DFT results

DD-PBE0 on HSE06 geometries run on GaN, Mn–Sc complex (Mn_{Ga}–Sc_{Ga}), charge +1, spin 3/2, about Cs symmetry, nucleus: Ga with 4 N at 1.93 to 1.97 Å, 3.19 Å from the atom with the most spin, mean of 2 alike finished: quadrupole coupling eQVzz/h of ⁶⁹Ga = 13.3 MHz, net spin on the atom (in its Voronoi cell) = 0.013 electrons
PBEsol on HSE06 geometries run on monoclinic Ga2O3, Li–Ti complex (Li_{Ga}–Ti_{Ga}), charge 0, spin 1/2, on the Ga site with 4 O at a mean 1.84 Å and the Ga site with 6 O at a mean 2.00 Å, about C1 symmetry, nucleus: Ga with 4 O at 1.83 to 1.86 Å, 3.31 Å from the atom with the most spin (remark: the sign means little, as η is near 1) finished: quadrupole coupling eQVzz/h of ⁶⁹Ga = 15.8 MHz